{"formula": "atomic O adsorbed on bare tetragonal W2N(001), of the β-Mo2N type", "case": "at an adsorbate coverage of 0.68 per square nanometre", "xc": "RPBE", "remark": "the same calculation in r2SCAN+rVV10 missed its lab check; the surface is metastable, as it has a lower form", "adsorbate binding energy Eb (more negative = stronger binding) [eV]": -6.36, "ΔE_ads relative to ½ O2(g) [eV]": -3.46}
{"formula": "amorphous InGaZnO4 of low density (4.75 g/cm³)", "case": "Ga atom (neighbours O at 1.82, 1.84 and 1.88 Å; H at 1.73 Å; nearest metal Zn at 2.96 Å; 1.7 Å from the defect) at an O vacancy holding one H (charge +1; as H on metal; the missing O was bonded to 2 Ga and 1 Zn; nearest metals Ga at 1.7 Å, Ga at 1.9 Å, Zn at 2.3 Å, Ga at 3.6 Å and In at 3.8 Å)", "xc": "LAK ΔSCF on r2SCAN geometries", "remark": "not checked against measurements; a learned potential made the glass; without the cell's charged background, about 0.2 eV higher per unit of positive charge", "Ga 2p core-level shift (CLS) from the mean Ga binding energy in the pristine film [eV]": 0.58}
{"formula": "elemental silicon", "case": "Sb–C defect pair (Sb_Si–C_Si), charge -1, Cs but nearly C3v symmetry, local vibrational mode: the 2nd highest of 2", "xc": "PBEsol at r2SCAN's lattice", "harmonic vibrational frequency (64-site supercell, single k-point) [cm-1]": 672}
{"formula": "electron-impact cracking of AlH(NCO) gas to AlH⁺ + NCO + 2e⁻", "xc": "CCSD(T)//ωB97X-D3(BJ)", "remark": "not checked against measurements", "thermochemical threshold at 0 K [eV]": 12.07}
{"formula": "gas-phase reaction Sb(OEt)3 + HF → SbF(OEt)2 + EtOH", "xc": "r2SCAN-D4//PBE0-D3(BJ)", "remark": "not checked against measurements; the reactants first form a complex; the barrier from the reactants' complex may be much higher", "HTS − ΣH(separated reactants) at 298 K, one step [kJ mol⁻¹]": -29.9}
{"formula": "zinc-blende GeSi", "sg": "F-43m, No. 216", "case": "W atom occupying a Ge lattice site (W_Ge), ordered structure, neutral defect with 2 unpaired electrons, defect concentration 1×10²⁰ cm⁻³, T = 300 K, RTA", "xc": "PBEsol (partly with r2SCAN force constants) + T-matrix and Boltzmann transport", "remark": "the same calculation in r2SCAN missed its lab check; leaves out scattering by the defect's spin or reorientation; from a small supercell, whose images affect the defect strongly; the real, disordered material conducts heat much less well", "upper cutoff frequency for 50% of the cumulative phonon thermal conductivity [THz]": 1.2, "mean free path below which phonons carry 50% of the heat [nm]": 780}
{"formula": "PH* → H* + P* on Al-terminated RuAl(100)", "xc": "optB88-vdW//rev-vdW-DF2", "remark": "the same calculation in rev-vdW-DF2 missed its lab check", "reaction barrier measured from the adsorbed reactant [eV]": 0.10}
{"formula": "gas-phase dissociative electron attachment e⁻ + RuEt(CO) → RuEt⁻ + CO", "xc": "PBE0-D3(BJ)//ωB97X-D3(BJ)", "remark": "not checked against measurements", "thermochemical threshold at 0 K [eV]": 1.84}
{"formula": "MoS2 + S⁻ channel of DEA to gaseous MoS3", "xc": "r2SCAN-D4//ωB97X-D3(BJ)", "remark": "not checked against measurements", "thermochemical threshold at 0 K [eV]": 2.25}
{"formula": "aqueous process that converts H2O + Sc(OH)2(OScF(OH)(H2O))(H2O) to ScF(OH)2(H2O) + Sc(OH)3(H2O)", "case": "un-ionized molecules at 1 M in pure water, without explicit solvation", "xc": "ωB97M-V/C-PCM//B3LYP-D4", "remark": "checked against only a few measurements", "ΔG_rxn at 25 °C [kJ mol⁻¹]": 42.6}
{"formula": "gaseous P(CF3)", "case": "name: (trifluoromethyl)phosphorus", "xc": "binary-encounter-Bethe (BEB) theory on Hartree-Fock orbitals with an ωB97M-V threshold", "remark": "not checked against measurements", "maximum total electron ionization cross section σ_max [Å²]": 7.19, "electron energy at which the ionization cross section peaks [eV]": 96}
{"formula": "cubic scandium trialuminide", "sg": "Pm-3m, No. 221", "case": "Cr_Al at the (111) APB, rigid-body shift (1/2)[1-10]", "xc": "DFT (r2SCAN)", "magnetic moment of Cr at the site nearest the fault plane [Bohr magnetons]": 3.50, "local magnetic moment on Cr in the bulk-like region away from the fault [Bohr magnetons]": 3.57}